Computed values

1. TiPtSi (Pnma), neutral Si vacancy, 24-atom cell: PBEsol theoretical energy gap between occupied and unoccupied states 0.000 eV
2. chalcopyrite CdSnSb2, under +0.75% of biaxial strain in the (001) plane: PBE theoretical energy gap between occupied and unoccupied states 0.023 eV
3. NaSbSeTe (R3m), neutral Se-on-Sb antisite, 28-atom cell: HSE06 theoretical energy gap between occupied and unoccupied states 0.451 eV, largest single-site spin moment (m_max) 0.174 Bohr magnetons
4. PdPtS2 (Pmm2): vdW-DF theoretical energy gap between occupied and unoccupied states 0.000 eV
5. Ge11Si3 (Cm), P atom occupying a Si lattice site (site 2 of 3), 1 in 9: PBEsol theoretical energy gap between occupied and unoccupied states 0.000 eV
6. Mg3Zn2S5 (I4/mmm), Ag substituting for Mg (site 2 of 2), 16.7% Ag: PBEsol theoretical energy gap between occupied and unoccupied states 0.000 eV
7. ordered Sn0.125Ge0.25Si0.625 (R3m), neutral Sn-on-Si antisite defect (site 1 of 5), 32-atom cell: WC theoretical energy gap between occupied and unoccupied states 0.088 eV
8. Ge5Si (Cm), neutral Ge-site vacancy (next to 3 Ge and 1 Si), 30-atom cell: GFN1-xTB (tight binding) theoretical energy gap between occupied and unoccupied states 0.000 eV